DFT results

Compound & Symmetry & Method & Magnetic moment [Bohr magnetons per atom] \\
\hline
NaSr3GaAs2Te2 & P21/c & r2SCANh & 0.0 \\
SrHf(BO3)2 & R-3c & r2SCAN+rVV10 & 0.0 \\